Q: What does PET-MAD-S 1.6 (machine-learned potential) give for CsRb3TeHI (Imm2) (+1.5% shear strain between [100] and [010])?
A: The total energy per atom referenced to zero strain is 0.227 meV/atom and the shear stress is 0.094 GPa.